DFT results

## monoclinic InSnI3 (C2/m, No. 12), (110) slab, 4.3 Å film
hybrid DFT (HSE06) results
VBM depth below vacuum: 6.28 eV